We ran r²SCAN on HSE06 geometries on a Si substitutional on Al adjacent to a Ga substitutional on Al (Si_Al–Ga_Al) in alpha-Al₂O₃ (charge 0, spin 1/2, about C3 symmetry, nucleus: Al with 6 O at 1.83 to 2.00 Å, 3.77 Å from the atom with the most spin, mean of 3 alike) (remark: this charge is never the stable one) and found that its atomic spin population (Voronoi partitioning) is 0.002 electrons.
When a vanadium substitutional on Ti in tetragonal SrTiO₃ (total magnetization (μB): 0 for q = +1, 1 for q = 0) is calculated with DD-r²SCAN (remark: depends on the cell's size; may include a distortion of the host itself; from an extrapolated curve; such barriers missed their lab check, and real ones can be far lower), the classical activation energy for electron capture at charge +1, from the CC diagram is 0.07 eV.
When a Zn atom (bonded to 4 O; 3.20 Å from the defect) at interstitial H (charge -1; as H on metal; nearest metals Zn at 1.8 Å, Zn at 1.8 Å, Zn at 2.5 Å, Zn at 2.7 Å and In at 3.0 Å) in a-InGaZnO (In:Ga:Zn = 1:1:2) is calculated with r²SCAN (remark: such values missed their lab check; a learned potential made the glass; usually not the lowest form at this charge), the ⁶⁷Zn quadrupole coupling constant (C_Q) is 42.4 MHz and the quadrupolar asymmetry is 0.10.
When COH* → CO* + H* on Si-terminated HfSi(210) (b < c < a) is calculated with harmonic transition-state theory on RPBE//rev-vdW-DF2, the log10(k1/s⁻¹), forward step, T = 200 °C is 8.3, the log10(k1/s⁻¹), forward step, T = 300 °C is 9.1, the log10(k1/s⁻¹), forward step, T = 400 °C is 9.8 and the log10 of the reverse reaction rate per site in s⁻¹ at unit coverages and 300 °C is 1.3.
We ran GGA-PBEsol on a 4-atom Zn cluster on TiN(111), with a full layer of NH in the places of the next N (unreacted with the surface) (remark: the same calculation in r2SCAN+rVV10 missed its lab check; an idealized termination) and found that its total energy difference, heaped or upright configuration minus flat-lying configuration is -0.77 eV.
When CH₃CH₂I(ads) → CH₂CH₂I(ads) + H(ads) on acetylacetonate-covered Ru(0001) (2.5 ligands/nm²) (1.59 nm² cell, acac: acetylacetonate) is calculated with r²SCAN+rVV10//rev-vdW-DF2 (remark: not checked against measurements; an adsorbed state may be short-lived), the ΔrE for separately adsorbed species is 1.04 eV.
We ran GGA-PBEsol on the band of the Hf-O stretch of OH bonded to two Hf (mixed with the antisymmetric Hf-O stretch of O bonded to three Hf and Mo; one mode per cell) at the reacting site after the step O-H* + MoF6 → O-MoF5* + HF on OH-covered monoclinic HfO₂(1̄11) (2.3 terminal OH nm⁻², 2.3 bridging OH nm⁻²) (slab model with a cell area of 1.3 nm²) (remark: not checked against measurements; other bonds also changed, which the equation doesn't show; the product may have lower forms; less sure, as it couples to atoms that were held; rough, from few k-points) and found that its IIR per cell (in-plane, x + y) is 100 km/mol.
We ran r²SCAN with a full core hole on an O atom (neighbours Ga at 1.88 Å (which has 4 O), Ga at 1.90 Å (4 O), In at 2.12 Å (6 O)) in a-InGaZnO (In:Ga:Zn = 2:2:1) (pristine structure from quench run 7, 1 eV line broadening, absolute energy scale set by the measured peak of ZnO) (remark: such values missed their lab check; a learned potential made the glass) and found that its O K-edge onset energy (σ = 0.25 Mb) is 532.57 eV, its center of gravity of the O K-edge absorption from 528 to 548 eV is 538.46 eV, its X-ray absorption peak energy Ep (O K edge, 1st of 3 peaks) is 534.2 eV, its E_peak (O K-edge XAS, 2nd of 3 peaks) is 536.8 eV and its position of the 3rd of 3 oxygen K-edge X-ray absorption peaks is 543.4 eV.
We ran r²SCAN+rVV10 on a ferroelectric Pca2_1 Hf₀.₅Zr₀.₅O₂(001) film sandwiched between Ti-terminated TiN(111) electrodes under short-circuit conditions (8 cation planes thick, ordered alloy, rock-salt TiN strained to fit the film, abrupt single-domain model, polarization counted from cubic fluorite, with 1/2 O removed and 1/2 F added for each outermost cation at its top interface) (remark: not checked against measurements) and found that its polarisation-induced change in mean electron barrier Δφn (both interfaces, up state minus down state) is 0.18 eV, its energy of the up-polarized state relative to the down-polarized state is -0.19 J/m^2 and its top-electrode voltage at which both polarization states are equally stable (to first order) is 0.19 V.
We ran HSE on a Ni substitutional on Hf (Ni_Hf) in hafnon (HfSiO₄) (charge -1, spin 3/2, about Cs symmetry, nucleus: Hf with 8 O at 2.10 to 2.29 Å, 3.5 Å from the atom with the most spin, mean of 2 alike) and found that its atomic spin population (Voronoi partitioning) is 0.001 electrons and its Nd↑ − Nd↓ in the atom's PAW sphere is 0.002 electrons.
When the reaction TaCl5 → TaCl4* + Cl* (dissociative adsorption) on adsorbate-free Cu(111) (0.88 nm² simulation cell) is calculated with r²SCAN+rVV10 (remark: not checked against measurements), the adsorption energy of the reactant before it reacts (negative values mean binding) is -1.61 eV, the reaction energy relative to the separated reactants is -1.83 eV and the E_rxn at the most stable site found (product vs. separated reactants) is -2.04 eV.
We ran HSE06 on r²SCAN geometries on an In atom (bonded to 6 O; 3.61 Å from the defect) at an O vacancy holding two H (charge 0; as two H on metals; the missing O was bonded to 1 In and 2 Zn; nearest metals Zn at 2.0 Å, In at 2.1 Å, Zn at 2.3 Å, In at 3.4 Å and In at 3.4 Å) in amorphous In-Zn oxide (In:Zn = 2:1) (remark: such values missed their lab check, which had only other elements; a learned potential made the glass; the sign means little, as η is near 1) and found that its ¹¹⁵In quadrupole coupling C_Q (eQV_zz/h) is 177 MHz.
We ran PBEsol on rescaled r²SCAN geometries on an isolated 1.23 nm thick (112̄0) slab of Cu₂Al₃ in P3̄m1 (thickness of 6 atomic planes) and found that its DOS at EF is 0.274 states/(eV atom).
We ran RPBE on r²SCAN geometries on Sc on Pt's site in PtAl2 in Fm-3m (rich limits set by the pure elements or spontaneous vacancies, ignoring other compounds) (remark: not checked against measurements) and found that its heat of solution of bulk scandium at the Pt-rich limit is 3.94 eV and its heat of solution of bulk scandium at the Al-rich limit is 1.30 eV.
We ran r²SCAN on an O atom (bonded to 3 Zn; 3.26 Å from the defect) at an O vacancy holding one H (charge +1; as H on metal; the missing O was bonded to 5 Zn; nearest metals Zn at 1.9 Å, Zn at 2.3 Å, Zn at 2.3 Å, Zn at 2.4 Å and Zn at 2.7 Å) in amorphous oxide of Ga and Zn in the atomic ratio 1:5 (remark: not checked against measurements; a learned potential made the glass; without the cell's charged background, about 0.2 eV higher per unit of positive charge; with the core hole its sign may differ) and found that its initial-state O 1s binding energy relative to the average for oxygen in the defect-free film is -0.46 eV and its ΔEB(O 1s, initial state) with respect to the same site in the defect-free cell is -0.01 eV.
When N on O's site in amorphous In-Ga-Zn oxide (In:Ga:Zn = 2:3:1) (at an O site originally bonded to Ga at 1.81 Å, Ga at 1.87 Å, In at 2.25 Å) is calculated with HSE06 (relaxed in HSE06) (remark: a learned potential made the glass; not checked against measurements, and a related check on crystals missed; the RPA puts such levels lower in energy; one site in one model), the trap depth Ec − Et (+1/−1) is 1.04 eV.
We ran harmonic transition-state theory on RPBE//rev-vdW-DF2 on SiH(CH₃)₃* → SiH(CH₃)₂* + CH₃* on Mo(110) precovered with 5.3 I atoms/nm² (periodic surface cell of 1.12 square nanometres) (remark: the barrier may be too high, as the path starts above the reactants' lowest state; the layer rearranges into a higher form than its reference, and a lower one may exist; only an estimate, as no saddle converged; may be too fast, as any rise to the separated fragments isn't counted) and found that its log10 of the unblocked reaction probability per gas-surface encounter at 300 °C (no blocking by the layer) is -29.5.
We ran DLPNO-CCSD(T)/CBS//B3LYP-D4 plus ωB97M-V/SMD solvation on Ge–N bond cleavage in GeF₃-NH₂ (a cluster model of an oxidized germanium nitride surface) by HF in aqueous solution (extra explicit waters: 3, etchant: 1 M, mechanism: associative, path: alternative to the lowest found) (remark: this method missed its lab check) and found that its effective activation Gibbs energy at 25 °C (maximum rise above the lowest preceding minimum, reactants included) is 93.4 kJ mol⁻¹.
We ran HSE on a substitutional As dopant adjacent to a substitutional Al dopant (As_Ge–Al_Ge) in diamond-cubic Ge in Fd3̄m (at the experimental lattice parameters, charge state 0, C_3v symmetry) and found that its average distance between the defect Al and its 3 neighbouring Ge atoms in a supercell of 64 lattice sites sampled at a single k-point is 2.444 Å.
We ran r²SCAN on a metal with a share of the trapped electrons at an O vacancy holding one H (charge -1; with two electrons trapped on metals) in low-density a-InGaZnO₄ (ρ = 5.53 g/cm³) (remark: such values missed their lab check; a learned potential made the glass; some sites may ionize in a larger cell; some sites include a lasting rearrangement of the glass; most sites are probably less stable than at charge +1) and found that its site-averaged magnitude of the ⁷¹Ga NMR quadrupolar coupling C_Q (5 such Ga sites) is 23.0 MHz, its minimum absolute ⁷¹Ga quadrupolar coupling constant C_Q among 5 sites where that atom is Ga is 17.4 MHz, its absolute ⁷¹Ga C_Q (highest of 5 sites where that metal is Ga) is 29.7 MHz and its ⁷¹Ga NMR C_Q magnitude spread (1σ, 5 sites where that atom is Ga) is 4.9 MHz.
We ran HSE06-D3(BJ)//r²SCAN+rVV10 on the reaction SiH3(NiPr2) → SiH3* + NiPr2* (dissociative adsorption) on bare Si(100), with buckled dimers (p(2×2)) (1.18 nm² cell) (remark: not checked against measurements) and found that its ΔE_ads of the pre-reaction complex (negative when bound) is -1.52 eV and its reaction energy from infinitely separated reactants to the product, best site found is -2.86 eV.
When the reaction O-H* + SiH2(NEt2)2 → O-SiH2(NEt2)* + HNEt2 (first ligand exchange) on anatase TiO₂(001) surface hydroxylated with 4.7 singly coordinated (terminal) OH per nm² (1.28 nm² simulation cell) is calculated with r²SCAN+rVV10, the ΔZPE of reaction (separated reactants → separated products) is 0.03 eV.
When a Ti substitutional on Al adjacent to a Ca substitutional on Al (Ti_Al–Ca_Al) in wurtzite AlN in P6₃mc (in the q = 0 charge state) is calculated with r²SCAN, the Bader charge on a single N atom at 1.3 Å from the defect centre is -1.96 e, the Bader charge on a single N atom at 2.0 Å from the defect centre is -2.17 e, the Bader charge on a single N atom at 2.7 Å from the defect centre is -2.31 e, the Bader charge on a single N atom at 2.8 Å from the defect centre is -2.31 e, the Bader charge on a single Al atom at 2.8 Å from the defect centre is 2.40 e and the mean QTAIM charge q(N) of 2 atoms 3.0 Å from the centre of the defect is -2.15 e.
We ran r²SCAN-D4//ωB97X-D3(BJ) on the reactant complex of the gas-phase protolysis Ir(acac)(CO)2 + (CH3)2NNH2 → Ir(CH3N(CH3)NH)(CO)2 + Hacac (singlet; Hacac: acetylacetone (enol), acac: acetylacetonate) (remark: not checked against measurements) and found that its H − H(separated reactants) at 298 K is -26.8 kJ mol⁻¹.
When O in-diffusion at the Mo/Si-terminated tetragonal MoSi₂(110) surface (most weakly bound atom of a 9.3 atoms/nm² O adlayer (5 per cell), the rest remaining adsorbed, from its most stable subsurface site within 2.15 Å of the surface to its most stable site at a depth of 2.15–4.3 Å) is calculated with rev-vdW-DF2 (remark: not checked against measurements; metastable, as a structure with a displaced host atom lies lower; the saddle leads to a state with a displaced host atom; not the effective barrier, as the route passes a lower minimum that would trap the atom), the energy of the saddle point relative to the starting site, without zero-point energy is 2.65 eV.
We ran r²SCAN+rVV10 on anatase TiO₂ (101) (bulk I41/amd, free-standing slab, 6 cation layers) (2×1 cell, bare faces, 2 yttrium in place of titanium and 1 oxygen vacancy per 39 Å² cell, dopants in the first cation layer from the surface) (remark: not checked against measurements; the k-mesh can miss a band edge) and found that its ionisation potential of the dopant-side surface is 6.43 eV, its energy from the valence band maximum to the vacuum level at the far face is 7.69 eV, its χ (dopant-side surface) is 3.79 eV, its electron affinity χ on the far side of the film is 5.05 eV and its theoretical E_gap (counting any surface states) is 2.64 eV.
When V_O near the a-La₂O₃/a-HfO₂ interface (2.3 Å into the amorphous La2O3 from interface 1, total charge +1, reaction: H in the O vacancy → the vacancy + H on a nearby anion) is calculated with r²SCAN + transition-state theory with a kT/h prefactor (remark: one path at one site in one model; not checked against measurements), the decadic logarithm of the forward rate constant in 1/s, corrected for zero-point energy, at 125 °C is -13.0 and the decadic logarithm of the forward rate constant in 1/s, corrected for zero-point energy, at 400 °C is -2.2.
When missing O atom with 2 F atoms added, near the boundary of amorphous HfO₂ on amorphous InGaZnO₄ (2.0 Å from interface 2 on the amorphous InGaZnO₄ side) is calculated with HSE (remark: one site in one model; a nearby site is lower; a lower state of another sort isn't counted; a lower structure may be missing; not checked against measurements), the binding energy of 2 F atoms relative to separate interstitials 5.0 Å into amorphous InGaZnO₄ (positive if bound), Fermi level at the amorphous InGaZnO₄ conduction-band edge is 1.50 eV.
When an In atom (neighbours O at 2.11, 2.14, 2.15, 2.25 and 2.31 Å; H at 1.87 Å; nearest metal In at 2.95 Å; 1.87 Å from the defect) at interstitial H (charge -1; as H on metal; nearest metals In at 1.9 Å, In at 2.2 Å, Ga at 2.9 Å, Zn at 2.9 Å and In at 3.1 Å) in a-InGaZnO (In:Ga:Zn = 10:1:1) is calculated with HSE06 on r²SCAN geometries (remark: such values missed their lab check, which had only other elements; a learned potential made the glass; usually not the lowest form at this charge; the sign means little, as η is near 1), the ¹¹⁵In quadrupole coupling C_Q (eQV_zz/h) is 233 MHz and the quadrupolar asymmetry is 0.99.
When gas-phase ligand exchange between MoO(CH₃)₃Cl and Al(CH₃)₃ to form MoO(CH₃)₄ and Al(CH₃)₂Cl is calculated with ωB97X-D3(BJ), the 298 K reaction entropy at 1 bar is 14.2 J/(mol K) and the zero-point energy correction to the reaction enthalpy is -2.0 kJ mol⁻¹.
We ran HSE on interstitial hydrogen in amorphous indium–gallium–tin–zinc oxide, In:Ga:Sn:Zn = 2:1:1:2 (145-atom model no. 2, EF = E_CBM, chemical potential from ½H₂) (remark: a learned potential made the glass; not checked against measurements) and found that its formation energy E^f[X^q] of the lowest-energy site, q = +1 is -1.10 eV and its ΔEf(q = -1) at the lowest-energy site, with q = -1 limited to the hydride is 1.40 eV.
We ran r²SCAN+rVV10 on a supported Bi_3 cluster on bare RuO₂(110) (most stable cluster geometry obtained, surface reaction not included) (remark: this method missed its lab check; the slab's magnetism may be an artefact) and found that its cluster binding energy per atom vs. separated adatoms on the surface (positive = bound) is 0.41 eV, its dissociation energy for loss of one atom as an isolated adatom is 0.34 eV and its E_bind per atom, free-atom reference (positive = stable) is 2.87 eV.